Simulation summary

Si(100)-2×1 with both atoms of every dimer capped by a single H, reaction Si-H* + Ti(NMe2)4 → Si-Ti(NMe2)3* + HNMe2 (ligand exchange on a hydrogen-ended surface), 1.18 nm² cell
functional: transition-state theory on rev-vdW-DF2//r2SCAN+rVV10
remark: not checked against measurements; a lower path may exist
log10 of the surface reaction rate constant in s⁻¹, starting from the adsorbed state, at 100 °C: 5.2
log10 of the surface reaction rate constant in s⁻¹, starting from the adsorbed state, at 200 °C: 6.9
log10 of the surface reaction rate constant in s⁻¹, starting from the adsorbed state, at 300 °C: 7.9
log10 of the surface reaction rate constant in s⁻¹, starting from the adsorbed state, at 400 °C: 8.7

2×1-reconstructed clean Si(001), reaction AsH2C(CH3)3(g) → AsHC(CH3)3* + H* (dissociative adsorption; AsHC(CH3)3 goes to the Si atom and H to the Ge atom) at the two atoms of one dimer (bare Si and bare Ge), 2.36 nm² cell
functional: transition-state theory on r2SCAN+rVV10
remark: this method missed its lab check on barriers
log10 of the surface reaction rate constant in s⁻¹, starting from the adsorbed state, at 400 °C: 8.0
log10 of the surface reaction rate constant in s⁻¹, starting from the adsorbed state, at 600 °C: 9.1
log10 of the surface reaction rate constant in s⁻¹, starting from the adsorbed state, at 800 °C: 9.8
log10 of the surface reaction rate constant in s⁻¹, starting from the adsorbed state, at 1000 °C: 10.3

α-cristobalite SiO2(101) terminated by 4.9 non-geminal single silanol groups per nm², reaction O-Si(nPr)(OMe)2* + H2O + H2O → O-Si(nPr)(OH)(OMe)* + MeOH + H2O (co-reactant's ligand exchange; following O-H* + Si(nPr)(OMe)3 → O-Si(nPr)(OMe)2* + MeOH; the grafted Si is bonded to one O of the surface), 1.63 nm² cell
functional: transition-state theory on HSE06-D3(BJ)//r2SCAN+rVV10
remark: r2SCAN+rVV10 missed its lab check on barriers
log10 of the surface reaction rate constant in s⁻¹, starting from the adsorbed state, at 100 °C: -8.1
log10 of the surface reaction rate constant in s⁻¹, starting from the adsorbed state, at 200 °C: -4.0
log10 of the surface reaction rate constant in s⁻¹, starting from the adsorbed state, at 300 °C: -1.3
log10 of the surface reaction rate constant in s⁻¹, starting from the adsorbed state, at 400 °C: 0.6